1. Hf3ZrO8 (P2/m, monoclinic), neutral hafnium monovacancy (VHf) (site 1 of 2), cell size N_atoms = 24: GGA-PBEsol total spin magnetic moment of the cell 3.912 Bohr magnetons, maximum local spin moment 0.591 Bohr magnetons
2. α-aluminum fluoride (R-3c, rhombohedral), neutral native aluminum interstitial (Al(i)), cell size N_atoms = 32: GGA-PBE total spin magnetic moment of the cell 1 Bohr magnetons, maximum local spin moment 0.121 Bohr magnetons
3. CdZn3O4 (P3m1, trigonal), oxygen-site nitrogen (NO) (site 1 of 4), 25% N-doped: GGA-PBE (remark: doubtful) total spin magnetic moment of the cell 0.261 Bohr magnetons, maximum local spin moment 0.070 Bohr magnetons
4. SiGe7 (P3m1, trigonal), neutral germanium monovacancy (VGe) (site 3 of 7), cell size N_atoms = 72: LDA (remark: doubtful) total spin magnetic moment of the cell 0.250 Bohr magnetons, maximum local spin moment 0.086 Bohr magnetons
5. coesite (silica) (C2/c, monoclinic), silicon-site antimony (SbSi) (site 2 of 2), site fraction 1/8: GGA-PBEsol total spin magnetic moment of the cell 1 Bohr magnetons, maximum local spin moment 0.243 Bohr magnetons
6. lithium aluminum disulfide (P3m1, trigonal), neutral antisite sulfur on the lithium sublattice (SLi), cell size N_atoms = 36: GGA-PBEsol (remark: doubtful: the moment doesn't fit the electron count, so bands are partly filled on this k-mesh) total spin magnetic moment of the cell 0.750 Bohr magnetons, maximum local spin moment 0.022 Bohr magnetons
7. ScInSi2O7 (C2, monoclinic), indium-site magnesium (MgIn), site fraction 1/4: GGA-PBE total spin magnetic moment of the cell 1 Bohr magnetons, maximum local spin moment 0.109 Bohr magnetons
8. Ga4Se3S (P3m1, trigonal), gallium-site mercury (HgGa) (site 2 of 8), 12.5% Hg-doped: LDA (remark: doubtful) total spin magnetic moment of the cell 0.157 Bohr magnetons, maximum local spin moment 0.064 Bohr magnetons
9. TiGeO4 (I4_1/a, tetragonal), neutral germanium monovacancy (VGe), cell size N_atoms = 24: r²SCAN total spin magnetic moment of the cell 4 Bohr magnetons, maximum local spin moment 0.676 Bohr magnetons
10. Ba2ZrTiO6 (Pmm2, orthorhombic), titanium-site vanadium, site fraction 1/4: r²SCAN total spin magnetic moment of the cell 1 Bohr magnetons, maximum local spin moment 0.747 Bohr magnetons
11. boron nitride (Fmm2, orthorhombic), nitrogen-site carbon (CN), site fraction 1/12: GGA-PBE total spin magnetic moment of the cell 1 Bohr magnetons, maximum local spin moment 0.178 Bohr magnetons
12. bütschliite K2CaC2O6, neutral carbon monovacancy (VC), cell size N_atoms = 33: r²SCAN total spin magnetic moment of the cell 2 Bohr magnetons, maximum local spin moment 0.761 Bohr magnetons
13. sodium perrhenate (C2/c, monoclinic), neutral hydrogen at an interstitial site (H(i)), cell size N_atoms = 24: r²SCAN total spin magnetic moment of the cell 1 Bohr magnetons, maximum local spin moment 0.661 Bohr magnetons
14. Sc2InGaO6 (R3), neutral Ga vacancy, 40-atom cell: GGA-PBE total spin magnetic moment of the cell 3 Bohr magnetons, maximum local spin moment 0.536 Bohr magnetons
15. Ge3Si3N8 (R3), neutral Si vacancy, 28-atom cell: mBJ total spin magnetic moment of the cell 4 Bohr magnetons, maximum local spin moment 0.587 Bohr magnetons
16. indium monosulfide, sulfur-site antimony (SbS) in a sheet, 5.56% Sb-doped: GGA-PBE total spin magnetic moment of the cell 1 Bohr magnetons, maximum local spin moment 0.152 Bohr magnetons
17. MnO2 (P42nm), N substituting for O, 1 in 24: GGA-PBE total spin magnetic moment of the cell 1 Bohr magnetons, maximum local spin moment 2.224 Bohr magnetons
18. GaAl2B3N6 (Cm, monoclinic), neutral boron monovacancy (VB) (site 3 of 3), cell size N_atoms = 36: GGA-PBEsol (remark: doubtful: the moment doesn't fit the electron count, so bands are partly filled on this k-mesh) total spin magnetic moment of the cell 2.083 Bohr magnetons, maximum local spin moment 0.497 Bohr magnetons
19. Sc8InGaAl2N12 (P-1, triclinic), neutral scandium monovacancy (VSc) (site 1 of 4), cell size N_atoms = 24: r²SCAN (remark: doubtful: the moment doesn't fit the electron count, so bands are partly filled on this k-mesh) total spin magnetic moment of the cell 2.742 Bohr magnetons, maximum local spin moment 0.525 Bohr magnetons
20. GeSi3O8 (Cmmm, orthorhombic), silicon-site silver (AgSi) (site 1 of 2), site fraction 1/6: GGA-PBEsol (remark: doubtful) total spin magnetic moment of the cell 0.500 Bohr magnetons, maximum local spin moment 0.180 Bohr magnetons
21. IrCoCuAl3 (P4mm, tetragonal), neutral antisite cobalt on the aluminum sublattice (CoAl) (next to 6 Al, 4 Co and 4 Ir), cell size N_atoms = 24: GGA-PBEsol (remark: doubtful) total spin magnetic moment of the cell 4.136 Bohr magnetons
22. cesium cadmium bromide (P6_3/mmc, hexagonal), cadmium-site indium (InCd), site fraction 1/6: WC total spin magnetic moment of the cell 1 Bohr magnetons, maximum local spin moment 0.527 Bohr magnetons
23. W2S3Se (P-6m2), Ta substituting for W (site 3 of 3), 25% Ta: GGA-PBE (remark: doubtful) total spin magnetic moment of the cell 0.138 Bohr magnetons, maximum local spin moment 0.046 Bohr magnetons
24. GeSi5N8 (I-4, tetragonal), neutral silicon monovacancy (VSi) (site 2 of 2), cell size N_atoms = 28: GGA-PBEsol total spin magnetic moment of the cell 4 Bohr magnetons, maximum local spin moment 0.426 Bohr magnetons
25. Sc3AlN4 (C2/m, monoclinic), neutral aluminum monovacancy (VAl), cell size N_atoms = 32: WC (remark: doubtful: the moment doesn't fit the electron count, so bands are partly filled on this k-mesh) total spin magnetic moment of the cell 1.348 Bohr magnetons, maximum local spin moment 0.169 Bohr magnetons
26. strontium titanate (P6_3/mmc, hexagonal), neutral strontium monovacancy (VSr) (9-fold site), cell size N_atoms = 30: GGA-PBE (remark: doubtful: the moment doesn't fit the electron count, so bands are partly filled on this k-mesh) total spin magnetic moment of the cell 1.863 Bohr magnetons, maximum local spin moment 0.254 Bohr magnetons
27. ThCr2B6 (Immm), F substituting for B (site 2 of 2), 16.7% F: HSE total spin magnetic moment of the cell 3.378 Bohr magnetons
28. Ba2TiSnO6 (Fm-3m, cubic), neutral barium monovacancy (VBa), cell size N_atoms = 30: GGA-PBE (remark: doubtful: the moment doesn't fit the electron count, so bands are partly filled on this k-mesh) total spin magnetic moment of the cell 1.603 Bohr magnetons, maximum local spin moment 0.106 Bohr magnetons
29. InAl2GaO6 (R3, rhombohedral), neutral aluminum monovacancy (VAl) (site 2 of 2), cell size N_atoms = 40: GGA-PBE total spin magnetic moment of the cell 3 Bohr magnetons, maximum local spin moment 0.376 Bohr magnetons
30. Mg8O7N (Fmmm, orthorhombic), two solute atoms near each other: r²SCAN total spin magnetic moment of the cell 2 Bohr magnetons, maximum local spin moment 0.575 Bohr magnetons, pair binding energy (negative = bound) -0.744 eV
31. InAlN2 (Pmc2_1, orthorhombic), indium-site cadmium (CdIn), +0.8% biaxial strain in the (001) plane (indexed on the ordered cell), 1 in 8: GGA-PBE total spin magnetic moment of the cell 0.959 Bohr magnetons, maximum local spin moment 0.182 Bohr magnetons
32. germanium nitride (I-43d, cubic), neutral germanium monovacancy (VGe), cell size N_atoms = 28: GGA-PBEsol total spin magnetic moment of the cell 4 Bohr magnetons